V_Ga near the interface of an Al2O3 layer on the As-terminated In0.5Ga0.5As(001) surface, distance 5.4 Å into In0.5Ga0.5As from interface 2, As-terminated (001) lower face of In0.5Ga0.5As meeting Al2O3, site coordinated by 4 As by HISS (remark: one site in one model; the defect moves or rebonds away from this site; includes a wider rearrangement of the stack; not converged with the cell's size; the same calculation in HSE06 missed its lab check) => effective correlation energy U_eff at charge state 0 -0.44 eV
MgO [Fm-3m], Hg on Mg's site, charge +1, spin 1/2, about D4h symmetry, nucleus: Mg with 6 O at 2.06 to 2.14 Å, 3.03 Å from the atom with the most spin, mean of 4 alike by hybrid DFT (HSE06) (remark: the isotropic part lacks core polarization) => smallest-magnitude principal value of the ²⁵Mg hyperfine tensor 0.91 MHz, magnesium-25 hyperfine interaction along the principal axis of second-strongest coupling 0.99 MHz, largest-magnitude principal value of the ²⁵Mg hyperfine tensor 1.17 MHz
amorphous InGaZnO4 with 6.9 OH per nm², band of the antisymmetric Si-O stretch of O bonded to Ga and Si (one mode per cell) at the reacting site after the step O-H* + O-Si(SiCl3)Cl2* → (O)2Si(SiCl3)Cl* + HCl (earlier: Si2Cl6 binds at O-H and loses Cl as HCl; SiCl3 = trichlorosilyl), 1.2 nm² cell by DFT (PBEsol) (remark: not checked against measurements; one small patch, and a learned potential made the glass; another conformer than in r2SCAN+rVV10; a dipole slope is far from the other methods'; the product may have lower forms; rough, from few k-points) => per-cell infrared absorption intensity summed over x and y in the surface plane 350 km/mol
the reaction cyclo[C(CHCH)CH(O)CHCHCH]* → cyclo[C(CHC)CH(O)CHCHCH]* + H* on Rh(100) by r2SCAN+rVV10//rev-vdW-DF2 (remark: not checked against measurements) => reaction energy with each species adsorbed separately -0.13 eV
surface-hydroxylated m-HfO2(-111) (2.3 OH_t and 2.3 OH_br per nm²), surface Hf atom (bonded to 6 O, and to O of the adsorbate; 1.8 Å below the adsorbate-free surface's top heavy atom) beside intact adsorbed SiMe3(OH), adsorbed at a surface density of 0.76 × 10¹⁴ per cm² by r2SCAN+rVV10 => distance from Hf to its nearest bonded O neighbour 2.07 Å, distance from Hf to its farthest bonded O neighbor 2.26 Å, hafnium–oxygen bond distance to the adsorbate 2.26 Å
Ru(cymene)(chd) adsorbed on Ru(0001) precovered with 7.5 O per nm², 1.59 nm² cell, chd: 1,3-cyclohexadiene, cymene: p-cymene by optB88-vdW//rev-vdW-DF2 (remark: the same calculation in rev-vdW-DF2 missed its lab check on clean surfaces; includes a transfer of charge that depends on the cell, and is probably overstated; it binds differently on the clean surface) => weakening of adsorption relative to the clean surface (positive if weaker) 0.20 eV
interstitial hydrogen near the interface between SiO2 and Ge(001), 5.6 Å deep in the amorphous SiO2 measured from interface #2, number of bonds: 1 to O for charge +1 e, 1 to Si for charge -1 e by hybrid DFT (HSE06) (remark: one site in one model; its depth differs with its charge) => total spin magnetic moment (q = +1) 0.00 μ_B, nearest-neighbor distance of the H atom, to O, charge state +1 1.006 Å, intrinsic atomic orbital (IAO) partial charge of H in charge state +1 0.42 e
bulk HfF4 [C2/c], etch reaction HfF4(s) + 3 Hacnac(g) → HfF(acnac)3(g) + 3 HF(g) (acnac = 4-iminopent-2-en-2-olate) by rev-vdW-DF2//r2SCAN+rVV10 (remark: only r2SCAN+rVV10 has a lab check's verdict) => overall reaction energy per removed atom 2.49 eV